compound, symmetry, case, theory, remark, result
cubic RuTi, Pm-3m, "nitrogen interstitial defect, P_NH3 = P_H2 = 1 bar, solid solution only, compounds not considered", r²SCAN+rVV10 on rescaled r²SCAN geometries, "not checked against measurements; beyond the dilute limit, so only a formal value", log10 of the solubility in N atoms per host atom (400 °C) -1.4; log10 of the solubility in N atoms per host atom (800 °C) -0.1
cubic NiSi2 (nickel disilicide), Fm-3m, "nitrogen interstitial defect, P_NH3 = P_H2 = 1 bar, solid solution only, compounds not considered", r²SCAN+rVV10 on rescaled r²SCAN geometries, not checked against measurements, log10 of the solubility in N atoms per host atom (100 °C) -26.8; log10 of the solubility in N atoms per host atom (400 °C) -13.9; log10 of the solubility in N atoms per host atom (800 °C) -7.7